First-principles data

Crystal	Space group	System	Theory	Remark	Result
Si	-	Cd(Si), q = +1, S = 3/2, approximately Td symmetry	r²SCAN on HSE06 geometries	-	total spin population on the Cd atoms 0.31 electrons; total spin population on the Si atoms 2.69 electrons
InP	F-43m, cubic	ordered alloy with Ga substituting for 1 of 4 In atoms, charge-neutral In3GaP4 cell with P-43m symmetry, sheared on the (111) plane in the [11-2] direction, remaining stresses relaxed to zero	r2SCAN meta-GGA	-	elastic strain energy per atom at a shear strain of 21% 81.1 meV/atom; elastic strain energy per atom at a shear strain of 24.5% 105.8 meV/atom; elastic strain energy per atom at a shear strain of 28% 132.1 meV/atom; elastic strain energy per atom at a shear strain of 31.5% 159.8 meV/atom; elastic strain energy per atom at a shear strain of 35% 188.3 meV/atom; elastic strain energy per atom at a shear strain of 38.5% 217.2 meV/atom
first transition state in the aqueous oxidation of the Si-Ge bond of Si(OSiH3)3-GeH3 (a cluster model of SiGe under its native oxide) by peracetic acid	-	3 further explicit waters, etchant at 1 mol/L, multistep oxidation; at this point: Si-O forms and H transfer	ωB97M-V/SMD//B3LYP-D4	-	Si(central)–Ge(leaving) Wiberg index 0.89; IAO atomic charge at the Si centre 1.50 e; intrinsic atomic orbital (IAO) charge of the departing germanium 0.17 e; WBI(Si–O, forming) 0.27
single gas-phase pair of neutral Nb and Te atoms	-	lowest-energy state found, with respect to the isolated atoms	scalar-relativistic r²SCAN	not checked against measurements	interaction energy at a separation of 2.4 Å -3.759 eV
Al2Cu	I4/mcm, tetragonal	Cu(Al)	RPBE + dilute-defect thermodynamics with r²SCAN vibrations	not checked against measurements	log₁₀ of the thermal-equilibrium defect concentration per lattice site at 400 °C at exact stoichiometry -4.0; log10 of the equilibrium defect concentration per lattice site at 400 °C with 0.2 at.% excess Al -5.2; log10 of the equilibrium defect concentration per lattice site at 400 °C with 0.2 at.% excess Cu -2.7
wz-AlN with a cation-site Cr concentration of 41.7%	-	zero stress, single Al28Cr20N48 SQS, monodomain state	HSE06 hybrid DFT	the same calculation in r2SCAN+rVV10 missed its lab check; an electronic state is unsure	d33 163.6 pm/V; d31 -49.8 pm/V; d15 0.0 pm/V; effective thin-film piezoelectric constant d33,f, clamped in plane, along c 32.79 pm/V
antipolar Pbca Hf0.5Zr0.5O2 (211) slab in vacuum (5 cation layers)	-	indexed with a = 10.0 Å, b = 5.2 Å, c = 5.1 Å, alternating Hf/Zr layers, coverage of 4 H2O per 90 Å² surface cell on each side	one-shot HSE06 on r²SCAN+rVV10 orbitals and geometries	not checked against measurements; sensitive to the arrangement of H; the k-mesh can miss a band edge	EEA from the bulk CB edge on the high-vacuum-level side of the film 1.85 eV; electron affinity (EA) based on the bulk conduction band edge, on the side where the vacuum level is lower 1.48 eV
H-covered Si(001)-2×1, strained by +3.0% in its plane	-	neutral As atom on Si's site, slab model with a 2.51 nm² lateral cell	HSE06-D3(BJ)//r²SCAN+rVV10	r2SCAN+rVV10 missed its lab check; its electronic state is in doubt	segregation energy from the ninth to the sixth atomic layer, negative if favourable -0.02 eV; segregation energy from the ninth atomic layer to the top atomic layer, with that site's H gone to the gas as ½ H2 (negative if favourable) -0.58 eV
the gas-phase reaction cyclo[CH2CH2CH2CH2CHCH] → chd + H2	-	chd: 1,3-cyclohexadiene	CCSD(T)//PBE0-D3(BJ)	the same calculation in ωB97M-V missed its lab check on main-group barriers	ΔH‡ at 298 K for one step 258.2 kJ/mol
the gas-phase dissociative ionization e⁻ + MoCl4(OEt) → MoCl4⁺ + OEt + 2 e⁻	-	-	PBE0-D3(BJ)//ωB97X-D3(BJ)	not checked against measurements; a structure keeps a stray imaginary mode	thermodynamic threshold (T = 0 K) 10.97 eV
monoclinic (P21/c) Hf0.25Zr0.75O2 with Ge on 3.12% of the cation sites	-	stress-free, one quasi-random Zr24Hf7GeO64 cell	DFT (PBEsol)	not checked against measurements	one third of the trace of the optical dielectric tensor 5.21
single gas-phase pair of neutral Be and Ir atoms	-	lowest state identified, spin-unrestricted SCF	scalar-relativistic r²SCAN	-	twice the total spin projection (2S_z) at 1.6 Å 1
isolated Ru adatom on Ru(0001) with 0.25 ML of Pb substituted into the surface layer	-	-	DFT (PBEsol)	the adatom is metastable, as it's lower once it enters or rearranges the surface; the added element's arrangement is assumed	ΔEex (exchange with a surface atom) -2.477 eV
wurtzite AlN doped with O (6.25% of anion sites), charge-compensated by cation vacancies (2.08% of cation sites)	-	(0001) film at +3% biaxial strain, Al47N45O3 cell, single domain	DFT-LDA	the same calculation in r2SCAN+rVV10 missed its lab check	effective thin-film piezoelectric coefficient d33,f (substrate-clamped, along the surface normal) 9.13 pm/V
added In atom in a-SiN:H (H content 20 at.%)	-	averaged over the lowest-energy site in each cell	HSE06 on r²SCAN geometries	not checked against measurements; the glass is a bond-switching model; the guest binds to a flaw of the glass in some cells	(3+/1+) CTL above the VBM 0.90 eV; (1+/0) CTL above the VBM 3.33 eV
dissociation of adsorbed N2 into 2 adsorbed N atoms on Al/Co-terminated CoAl(110)	-	-	RPBE//rev-vdW-DF2	not checked against measurements	surface reaction energy ΔE, each adsorbate in its own cell 0.11 eV
SiGe (F-43m) at a substitutional Al doping level of 8.7×10²⁰ cm⁻³ (Si-site dopant fraction x = 3.7%)	-	neutral dopants arranged periodically in an ordered alloy, fixed undoped r2SCAN cell, without spin-orbit interaction	r2SCAN meta-GGA	not checked against measurements	doped-to-undoped band velocity ratio at the Fermi surface, corrected for supercell band folding 0.98; unfolded spectral weight at the Fermi level 91 %; Al contribution to the band at the Fermi level 3.3 %; fraction of the band on the replaced host atom prior to doping, at the Fermi surface 1.5 %
beta-Ga2O3	C2/m	C on O's site next to Li on Ga's site, in its lowest form at each charge	HSE06 hybrid DFT	not checked against measurements	change in defect formation energy at -1.5% volumetric strain under hydrostatic deformation, charge state +2, Fermi level at the VBM 169 meV; change in defect formation energy at +1.5% volumetric strain under hydrostatic deformation, charge state +2, Fermi level at the VBM -186 meV; E_form(ε_biax = -2%) − E_form(ε_biax = 0), (001) plane, q = +2, EF = EV 41 meV; E_form(ε_biax = +2%) − E_form(ε_biax = 0), (001) plane, q = +2, EF = EV 76 meV; ΔEf (q = +2, EF = E_VBM) at -1% strain under uniaxial stress along [100] -64 meV; ΔEf (q = +2, EF = E_VBM) at +1% strain under uniaxial stress along [100] 67 meV
Al7ScN8	Cm, monoclinic	Zn(Sc), alloy with ordered site occupancies	HSE06 hybrid DFT	not checked against measurements	zero-phonon line energy E_ZPL for capture of an electron by the defect with charge 0 4.27 eV; Franck-Condon shift dFC for capture of an electron by a center of charge 0 0.68 eV; average vibrational quantum for electron capture by a centre of charge 0 72 meV; HR factor S, lower limit (e⁻ capture, charge state 0) 9.4; classical NMP barrier (e⁻ capture, initial charge state 0) 4.77 eV; PL peak position for radiative electron capture by the 0 charge state 3.59 eV
gas-phase reaction Mo(NEtMe)4 → MoH(NEtMe)3 + MeN=CHMe	-	-	ωB97M(2)//PBE0-D3(BJ)	not checked against measurements; the saddle lies below the separated products; the products need a change of spin	enthalpy of activation, ΔH‡, at T = 298 K for one step 96.8 kJ/mol
gaseous SeOBr2	-	name: dibromooxoselenium	ωB97M-V//ωB97X-D3(BJ)	-	cation relaxation energy (E_relaxed − E_neutral geometry) -0.17 eV; change in anion energy upon geometry optimization from the neutral structure -1.56 eV
wurtzite Al0.67Sc0.33N with P on 8.33% of the anion sites	-	stress-free, one quasi-random Al32Sc16P4N44 cell	DFT (PBEsol)	not checked against measurements	a-axis lattice parameter 3.320 angstrom; c-axis lattice constant 5.080 angstrom
missing oxygen atom in amorphous In-Ga-Zn oxide with In, Ga and Zn in the atomic ratio 2:3:1	-	EF at CBM, ½O2 as reference state, 174-atom structure no. 5	HSE06 (relaxed in HSE06)	a learned potential made the glass; not checked against measurements	lowest defect formation energy over all sites, charge state 0 2.71 eV
one Ir atom on free-standing pristine monolayer 1T-HfSe2	-	at the transition state for passing through	r²SCAN+rVV10	-	atom-to-midplane distance of the sheet 0.00 angstrom; net Bader charge of Ir -0.65 e; Hirshfeld-partitioned spin magnetization on Ir 0.38 Bohr magnetons; total spin magnetic moment 1 Bohr magnetons; nearest-neighbor Ir–Se distance 2.33 angstrom; nearest-neighbor Ir–Hf distance 2.48 angstrom
amorphous HfO2 with 6.7 OH per nm²	-	(cyclopentadienyl)tris(dimethylamido)hafnium adsorbed on a full inhibitor layer of 3-hexyne (bound by hexyne + H* → C6H11*; 2.5 per nm²), 1.19 nm² cell	transition-state theory on HSE06-D3(BJ)//r²SCAN+rVV10	not checked against measurements; one patch of a glass that a learned potential made; with estimated vibrations	Arrhenius parameter Ea of molecular desorption at 250 °C 0.69 eV; log10[k_des,mol (s⁻¹)] at 150 °C 10.9; log10[k_des,mol (s⁻¹)] at 250 °C 12.5
gas-phase reaction Ti(NHtBu)(OMe)3 → Ti(NH2)(OMe)3 + Me2C=CH2	-	-	r²SCAN-D4//PBE0-D3(BJ)	not checked against measurements	reaction enthalpy ΔHr at T = 298 K 72.3 kJ/mol
rutile SnO2	P42/mnm	vacancy of Sn next to interstitial H, charge -2, spin 1/2, about C1 symmetry	r²SCAN on HSE06 geometries	-	total spin population on the H atoms 0.00 electrons; total spin population on the O atoms 1.02 electrons; total spin population on the Sn atoms -0.02 electrons
Si dangling bond (backed by two O and one Si) with added OH near the interface of SiO2 on Si(110)	-	at a depth of 1.4 Å in amorphous SiO2 from interface 1	r2SCAN meta-GGA	one site in one model; this method missed its lab check	O-H bond distance, charge state 0 0.967 angstrom; harmonic O-H stretch frequency at charge 0 3717 cm-1; anharmonically corrected O-H stretching frequency, q = 0 3530 cm-1; harmonic ν̃(O–D) for defect charge 0 2706 cm-1; ν_anh(O-D), charge 0 2606 cm-1
reaction SiOCH(CH2N(CH3)2)(CH3)* → dmap* + Si* on Ni/Si-terminated NiSi(010) (axes b < a < c)	-	dmap: 1-dimethylamino-2-propoxide	harmonic transition-state theory on rev-vdW-DF2	this method missed its lab check on barriers	log10 of the rate constant of the forward reaction in s⁻¹ at 200 °C 4.0; log10 of the rate constant of the forward reaction in s⁻¹ at 300 °C 5.5; log10 of the rate constant of the forward reaction in s⁻¹ at 400 °C 6.5; log10 of the site-normalized backward rate constant in s⁻¹ at unit coverages, 300 °C 3.2
aqueous conversion of [Co(OH)2(H2O)4] (octahedral, quartet) to [Co(OH)2(H2O)3] (trigonal bipyramidal, quartet)	-	H₂O(l) used to balance the equation	PBE0-D3(BJ)/SMD//B3LYP-D4 with no outer waters	not checked against measurements	standard Gibbs free energy change at 25 °C -16.9 kJ/mol
reaction Cu(cod)* + O* → Cu* + cyclo[CH(O)CH2CH2CHCHCH2CH2CH]* on Cu(111)	-	cod: 1,5-cyclooctadiene	harmonic transition-state theory on rev-vdW-DF2	this method missed its lab check on barriers; the saddle is only one stage's, and another may be higher; the barrier may be too low, as DFT didn't follow the whole path; DFT didn't follow the whole path	log10 of the forward rate constant in s⁻¹ at 200 °C, per site at unit coverages -1.4; log10 of the forward rate constant in s⁻¹ at 300 °C, per site at unit coverages 0.9; log10 of the forward rate constant in s⁻¹ at 400 °C, per site at unit coverages 2.5; log10 of the site-normalized backward rate constant in s⁻¹ at unit coverages, 300 °C 9.2
clean Mo(110)	-	butanoic acid adsorbed, 1.12 nm² of surface per supercell	optB88-vdW//r²SCAN+rVV10	not checked against measurements	E_ads of the molecule (negative = bound) -1.84 eV